Simulation summary

the 180° domain wall on (11-20) in R3c LiTaO3, the Y wall, at +3% biaxial strain across the polar axis
functional: r²SCAN+rVV10
δDW (2ξ of tanh profile): 2.9 Å

V_O + 2 F near the a-HfO2/a-SiO2 interface, within non-crystalline SiO2, 0.8 Å from interface no. 1
functional: hybrid DFT (HSE06)
remark: one site in one model
total spin moment in charge state 0: 0.00 Bohr magnetons

bare hexagonal La2O3(0001) surface, O atom (bonded to H and C, and to La of the surface) of intact adsorbed acetic acid, areal coverage of 0.83 per square nanometer
functional: r²SCAN on r²SCAN+rVV10 geometries
remark: at best metastable, as a reacted form is lower; a little less sure, as it converged slowly
Bader charge of O with the core hole (hole charge included): -0.75 e
increase in the adsorbate's Bader electron population with the core hole (an overestimate of the charge transfer): 0.25

m-O2Zr, Hf–Mg complex (HfZr–MgZr), charge -1, spin 1/2, about C1 symmetry, nucleus: Mg with 6 O at 2.02 to 2.24 Å, part of the defect, 2.18 Å from the atom with the most spin
functional: r²SCAN on HSE06 geometries
remark: this charge is never the stable one
²⁵Mg quadrupolar coupling constant CQ: 4.73 MHz
local spin population from Voronoi analysis: -0.004 electrons

NiHCl/NiAl(100) (Al-terminated)
functional: r²SCAN+rVV10//rev-vdW-DF2
remark: the same calculation in rev-vdW-DF2 missed its lab check
formation energy referenced to solid nickel and HCl gas: -3.07 eV

cubic intermetallic OsAl [#221], Zr diffusion via vacancies, substitutional on the Al site, paired with V_Al
functional: RPBE on r²SCAN geometries
remark: not checked against measurements; in the lowest pair an atom of Os has filled the Al vacancy and left its own site empty
solute–vacancy binding energy (positive = attractive): 0.24 eV

Si occupying one C site near the interface between (1-100)-oriented 4H-SiC and its SiO2 overlayer, 0.7 Å into the 4H-SiC from interface 1, at a site bonded to 4 Si, Fermi level at the VBM of 4H-SiC, against Si and graphite
functional: DFT (r2SCAN)
remark: one site in one model; includes a wider rearrangement of the stack; a charge may be bound only by the small cell; not checked against measurements
E_form(q = 0): 3.60 eV

Si dangling bond (backed by two O and one Si) with As in place of the Si near the interface of SiO2 on Si0.75Ge0.25(110) strained to Si, within non-crystalline SiO2, 1.4 Å from interface no. 1
functional: hybrid DFT (HSE06)
remark: one site in one model; not checked against measurements
passivation reaction energy (negative if exothermic) exchanging atoms with grey As and Si (Fermi level at mid-gap of Si0.75Ge0.25): 1.18 eV

aqueous In(OH)2(H2O)-SbH2 + HCl reaction (In–Sb cleavage, InSb cluster model), reactants plus 3 explicit H2O, preformed etchant complex conc. 1 M, incoming group attaches to the metal first
functional: r²SCAN-D4/SMD//B3LYP-D4
remark: this method missed its lab check; the vibrations don't confirm a saddle; includes the metal's uptake of water; the metal may hold too few waters
ΔG‡ for In-Sb bond cleavage via TS3 measured from the separated reactants at 25 °C: 8.9 kJ/mol

Si-rich hydrogenated amorphous silicon nitride (a-SiN:H, 13 at.% H, Si52N56H16 supercell), one triplet O2 molecule, min.-energy site, 1 cell, d(center–nearest atom) = 2.57 Å in pristine glass, min. contact d(O···H) = 2.53 Å
functional: rev-vdW-DF2 on r²SCAN+rVV10 geometries
remark: not checked against measurements; the glass is a bond-switching model; the search can miss sites where the gas takes an electron or reacts
incorporation energy relative to the isolated gas species (negative if bound): -0.23 eV

InSb (F-43m) with Zn on 3.12% of the In sites (4.5×10²⁰ cm⁻³), periodic array of neutral dopants, at the undoped r2SCAN+rVV10 lattice, no spin-orbit coupling
functional: LAK on r²SCAN geometries
remark: the same calculation in HSE06 missed its lab check
rigid-band blue shift of the absorption edge of the undoped host at the same hole density: 0.399 eV
rigid-band m*_opt of the dopant-free host at matched hole concentration: 0.380 m_e
unscreened Drude plasma frequency of the pure host with equivalent rigid-band hole doping: 1.28 eV

a-In–Ga–Zn–O with cation ratio In:Ga:Zn = 4:1:1, O atom (bonded to 2 In and 1 Zn at 1.93 to 2.10 Å), melt-quench model no. 7, without defects
functional: r²SCAN with semicore states
remark: such values missed their lab check; a learned potential made the glass
¹⁷O quadrupole coupling C_Q (eQV_zz/h): 4.71 MHz

zinc-blende AsGa, Fe in an interstitial position (Fe(i)), charge +1, spin 3/2, about C3v symmetry, nucleus: As with 4 Ga at 2.39 to 2.46 Å, 5.01 Å from the atom with the most spin
functional: r²SCAN on HSE06 geometries
arsenic-75 quadrupolar coupling constant CQ: 36.9 MHz
local spin population from Voronoi analysis: 0.008 electrons

I41/amd TiO2 (anatase) as a freestanding (101) slab 6 cation layers thick, p(2×1), clean surfaces, 2 substitutional Lu at Ti sites with 1 O vacancy per 39 Å² cell, dopants in the surface cation layer
functional: r²SCAN+rVV10
remark: not checked against measurements; the k-mesh can miss a band edge; 4f levels left out
dopant-side surface ionization potential: 6.65 eV
ionization energy at the surface far from the dopants: 7.70 eV
surface electron affinity on the side of the slab closer to the dopants: 4.01 eV
EA (far face): 5.06 eV
calculated bandgap energy (counting any surface states): 2.64 eV

amorphous Ta2O5 with 4.7 OH per nm², etch step *Ta + *OH + HF(g) → *Ta-F + H2O(g) (HF turning OH into H2O), at a site with one Ta that starts bonded to O at 1.90, O at 1.90, O at 1.90, O at 2.04, O at 2.09 and O at 2.10 Å, 1.27 nm² cell
functional: HSE06-D3(BJ)//r²SCAN+rVV10
remark: not checked against measurements; one patch of a glass that a learned potential made; the surface is metastable, as it has a lower form
energy of the separated products relative to the separated reactants: 0.49 eV
net energy change from separated reactants to separated products at the best site located: -0.53 eV
reaction energy from separated reactants to adsorbed products: -0.69 eV

bare Al(111) facet, reaction Pt(MeCp)Me3 → Pt(MeCp)Me2* + Me* (dissociative adsorption), 1.10 nm² simulation cell
functional: rev-vdW-DF2//r²SCAN+rVV10
remark: r2SCAN+rVV10 missed its lab check on barriers; a barrierless path may exist; a higher saddle may lie on the way; a lower path may exist
energy barrier measured from the adsorbed state: 0.21 eV
ETS − E(separated reactants): -0.86 eV
overall kinetic barrier (largest cumulative energy climb between any state and a later one): 0.21 eV

alpha-cristobalite SiO2 (101) surface carrying 4.9 × 10¹⁴ single silanols/cm², band of the antisymmetric B-Cl stretch of Cl bonded to B (mixed with the skeletal bend at B bonded to two Cl and O; one mode per cell) at the reacting site after the step O-SiMe3* + BCl3 → O-BCl2* + SiMe3Cl (earlier: SiMe3(NMe2) binds at O-H and loses NMe2 as HNMe2), slab model with a cell area of 1.6 nm²
functional: r²SCAN+rVV10
remark: not checked against measurements; the product may have lower forms
per-cell infrared absorption intensity for light polarized normal to the surface: 38 km/mol

vacancy-compensated Sr-doped Pca2₁ Hf0.5Zr0.5O2, Sr on 3.12% of cation sites and vacancies on 1.56% of O sites, (111) film with εxx = εyy = +2% in the film plane, one Zr16Hf15SrO63 SQS supercell, homogeneous reversal via space group Pbcm, O atoms traversing the cation planes
functional: DFT (LDA)
remark: the same calculation in r2SCAN+rVV10 missed its lab check; real films switch at far lower fields
forward intrinsic coercive field (maximum-slope estimate from the switching path): 19.9 MV/cm
homogeneous-switching coercive field from the path's steepest slope, backward: 17.2 MV/cm

otherwise clean InP(111)A with the 2×2 reconstruction, reaction C2H5* → H* + C2H4(g) (β-hydride elimination; the group's β H atom goes to a surface P atom that is bonded to its site) at two bonded surface atoms (In-C2H5 and bare P), 1.80 nm² simulation cell
functional: rev-vdW-DF2//r²SCAN+rVV10
remark: not checked against measurements; its electronic state is in doubt
reaction energy ΔEr to the isolated products: 0.88 eV
reaction energy with products still adsorbed: 0.82 eV

diamond cubic Si [#227], B–Se complex (BSi–SeSi), charge 0, spin 1/2, about Cs symmetry, nucleus: Si with 4 Si at 2.36 to 2.37 Å, 8.09 Å from the atom with the most spin
functional: hybrid DFT (HSE06)
remark: probably depends on the cell's size; the isotropic part lacks core polarization
Fermi-contact hyperfine coupling a for silicon-29: -14.1 MHz
²⁹Si dipolar hyperfine coupling T (A∥ = a_iso + 2T): -0.34 MHz

VF5 (solid), chain structure, space group Pnma, 8 formula units per primitive cell
functional: rev-vdW-DF2
lowest non-acoustic phonon frequency at the Gamma point: 9 cm^-1

amorphous In-Ga-Zn oxide (In:Ga:Zn = 3:2:1), O atom (bonded to 2 In and 1 Ga; 2.78 Å from the defect) at an O vacancy holding two H (charge +2; as one H on metal and a hydroxyl; the missing O was bonded to 2 In and 2 Ga; nearest metals Ga at 1.7 Å, In at 2.3 Å, In at 2.4 Å, Ga at 2.6 Å and In at 3.5 Å)
functional: DFT (r2SCAN)
remark: such values missed their lab check; a learned potential made the glass
¹⁷O quadrupole coupling C_Q (eQV_zz/h): 6.14 MHz
electric field gradient asymmetry parameter: 0.13

fivefold-coordinated site on the α-AlF3 (01-12) surface, ligand transfer F* + SiCl3(CH3) → Cl* + SiFCl2(CH3), which hands Cl to a top Al atom (originally bonded to 5 F), in-plane supercell area: 1.92 nm2
functional: HSE06-D3(BJ)//r²SCAN+rVV10
remark: not checked against measurements
ΔE_min of the bound states found relative to the separated reactants: -1.46 eV

Rh(EtCp)(chd) adsorbed on Rh(211) precovered with 1.1 (EtCp) per nm², 1.78 nm² cell, chd: 1,3-cyclohexadiene
functional: RPBE//rev-vdW-DF2
remark: the same calculation in rev-vdW-DF2 missed its lab check on clean surfaces; an adsorbate's ring lies on the surface, and has nearly left its metal
adsorption energy, with more negative values meaning stronger binding: 0.16 eV
ΔΔE_ads vs. clean surface (positive = weaker binding): 0.61 eV

wurtzite-type Al0.75Sc0.25N containing 2.08 at.% substitutional arsenic on an anion basis, 0 GPa, one Al36Sc12N47As quasirandom supercell, spatially uniform +P to −P switching through P6_3/mmc
functional: r²SCAN+rVV10
remark: not checked against measurements
polarization switching barrier: 164.0 meV per formula unit
reaction energy of polarization switching, E_final − E_initial, without dopant rearrangement: 16.4 meV per formula unit
spontaneous polarisation along c, taken as half the switched charge: 113.1 μC/cm²

wurtzite AlN, Pt incorporated on the Al sublattice (PtAl), charge -2, spin 1/2, about C1 symmetry, nucleus: Al with 4 N at 1.80 to 1.91 Å, 3.0 Å from the atom with the most spin
functional: hybrid DFT (HSE06)
²⁷Al CQ: -6.83 MHz
asymmetry parameter η: 0.33
local spin population from Voronoi analysis: 0.011 electrons
site-projected net spin of s character (PAW sphere): 0.002 electrons
Np↑ − Np↓ in the atom's PAW sphere: 0.002 electrons
atomic d spin population ρd (PAW sphere): 0.003 electrons

cubic tungsten nitride WN [#221], He trapped at a vacancy of N, He adjacent to 5 N
functional: DFT (r2SCAN)
lowest of the three local vibrational mode energies of He (host atoms fixed): 62 meV
He vibrational energy ħω (middle of three modes, frozen host lattice): 90 meV
highest of the three localised-mode energies of helium (frozen host): 90 meV

gaseous V(OMe)4, name: tetramethoxovanadium
functional: G0W0@ωB97X-D3(BJ)//ωB97X-D3(BJ)
remark: not checked against measurements
electron binding energy of occupied level 1, numbered downward from the highest with degenerate levels taken together: 8.0 eV
electron binding energy of occupied level 2, numbered downward from the highest with degenerate levels taken together: 10.2 eV
electron binding energy of occupied level 3, numbered downward from the highest with degenerate levels taken together: 10.7 eV
electron binding energy of occupied level 4, numbered downward from the highest with degenerate levels taken together: 11.2 eV
electron binding energy of occupied level 5, numbered downward from the highest with degenerate levels taken together: 11.5 eV
electron binding energy of occupied level 6, numbered downward from the highest with degenerate levels taken together: 11.7 eV

monoclinic HfO2 [P21/c], F on O's site next to Ti on Hf's site, charge 0, spin 1/2, on the O site with 3 Hf at a mean 2.08 Å, about C1 symmetry, nucleus: F with 2 Hf at 2.12 to 2.24 Å and 1 Ti at 2.21 Å, part of the defect, 2.21 Å from the atom with the most spin
functional: DD-PBE0 on HSE06 geometries
Fermi contact hyperfine constant for ¹⁹F: 0.55 MHz
¹⁹F dipolar hyperfine coupling T (A∥ = A_iso + 2T): 12.3 MHz
local spin population from Voronoi analysis: 0.018 electrons

a single Cr adatom at a B step (with a triangular microfacet) of Ir(111)
functional: transition-state theory on PBEsol with r²SCAN+rVV10's prefactor
remark: the same calculation in r2SCAN+rVV10 missed its lab check on barriers
rate constant k(25 °C) per path for descent of the step by hopping: 4.9e+06 s⁻¹
rate constant k(100 °C) per path for descent of the step by hopping: 6.7e+07 s⁻¹
rate constant k(250 °C) per path for descent of the step by hopping: 1.3e+09 s⁻¹
rate constant k(400 °C) per path for descent of the step by hopping: 6.8e+09 s⁻¹

regular Al–Sn bond near the a-Al2O3/SnO(001) interface, 0.7 Å into the SnO from interface 1, total charge 0, reaction: Al-Sn + NH3 → Al-NH2 + H-Sn
functional: HSE06+D3(BJ)
remark: one path at one site in one model; may include a change elsewhere in the stack; not checked against measurements
EIS relative to neutral site + NH3(g): -0.57 eV
ETS relative to neutral site + NH3(g): 2.16 eV
formation energy of the final state from the neutral site and gas-phase NH3: 0.55 eV

initially bare ZrN(100), after replacing 7.2 N per nm² by 3 F each, 0.84 nm² cell
functional: r²SCAN+rVV10
remark: a rebuilt layer, which a real surface needn't reach; from a provisional projection
mean ICOHP per F-Zr bond, added F with 2 Zr neighbors: -3.70 eV
average covalent bond order ICOBI between F and Zr for newly added F bonded to 2 Zr: 0.41